DFT results

| compound | space group | system | theory | remark | result | experiment |
|---|---|---|---|---|---|---|
| BaPd₂Sb₂ | P4/nmm | As dopant on a Sb site (As(Sb)) (4-fold site), on 1 of 12 sublattice sites | GGA-PBEsol | doubtful: it relaxed to a cell whose proportions differ from the given one's by over 8% | substitution energy 0.09 eV | - |
| Cs₂Sn₂Cl₅I | Amm2 | Se dopant on a Cl site (Se(Cl)) (site 1 of 3), on 1 of 20 sublattice sites | r²SCAN | - | lattice constant a 5.584 Å; lattice constant b 11.70 Å; lattice constant c 11.36 Å; mean distance from the doped site to its 2 nearest neighbours 2.685 Å; change in volume per atom -2.014 % | - |
| Ti₄Co₃ | R3̄ | neutral Ti vacancy (V(Ti)) (next to 6 Co and 2 Ti), 28-atom simulation cell | GGA-PBEsol | - | density of states within about 0.4 eV of the Fermi level 1.163 states/eV per atom; net spin moment of the cell 0.000 μB; largest spin moment on one atom 0.000 μB | - |
| stannite Cu2ZnSiTe4 | I-42m | Au substituting for Si, 1 in 4 | HSE | - | theoretical widest gap near the Fermi level 0.499 eV; theoretical gap between filled and empty levels 0.000 eV | undoped Cu2ZnSiTe4 (tetragonal, I-42m): band gap = 1.47 eV |
| Fr3IrF6 | Fm-3m | - | HSE | - | theoretical band gap 3.76 eV | - |
| ordered InP₀.₄As₀.₆ | I4̄m2 | - | GGA-PBEsol | - | bulk modulus 60 GPa | - |
| NaAcPb2S4 | I4/mmm | (100) surface, 14.8 Å film | GGA-PBEsol | - | ionization energy 4.31 eV | - |
| Ta₈V(110) surface | I4/mmm | 13.8 Å thick | r2SCAN+SOC | - | work function 4.84 eV | - |
| Fe2P2O7 | - | (010) film, about 12 Å thick | HISS | - | magnetic moment 0.73 μB per atom | - |
| ordered Cd₀.₆Zn₀.₄S(100) surface | Imm2 | 4.0 Å thick | HSE12s | - | ionization energy 6.75 eV | - |
| PtSeTe | C2/m | Ga dopant on a Pt site (Ga(Pt)) (next to 6 Se), on 1 of 12 sublattice sites | r2SCAN+D3(BJ)-ATM | doubtful: it includes the strain energy of another functional's geometry | substitution energy -0.47 eV | - |
| Mg₂YPd₅ | I4/mmm | Sn dopant on a Mg site (Sn(Mg)), on 1 of 8 sublattice sites | r²SCAN | - | lattice constant a 4.195 Å; lattice constant c 15.07 Å; mean distance from the doped site to its 12 nearest neighbours 2.821 Å; change in volume per atom 0.800 % | - |
| Ta₂Mo(110) surface | I4/mmm | 6.8 Å thick | rMS-RPBEl | doubtful: it includes the strain energy of another functional's geometry | surface energy 2.75 J/m² | - |
| TaVW₄(110) surface | P4/mmm | 4.4 Å thick | r2SCAN+SOC | doubtful: it includes the strain energy of another functional's geometry | surface energy 3.30 J/m² | - |
| CdHgZnSe3 | P1 | In substituting for Hg (site 2 of 2), 1 in 4 | HSE | - | theoretical widest gap near the Fermi level 0.831 eV; theoretical gap between filled and empty levels 0.000 eV | - |
| CaScCu₂Ga₂(112̄0) surface | P3̄m1 | 6.4 Å thick | r2SCAN+D3(BJ)-ATM | - | surface energy 1.68 J/m² | - |